Computed values

Q: What does PBEsol on HSE06 geometries give for Nb on Hf's site next to a vacancy of O in monoclinic HfO2 (space group P21/c) (charge +2, spin 1/2, on the O site with 3 Hf at a mean 2.08 Å, about C1 symmetry, nucleus: Hf with 7 O at 2.04 to 2.30 Å, 3.48 Å from the atom with the most spin)?
A: The net spin within the atom's Voronoi cell is 0.006 electrons.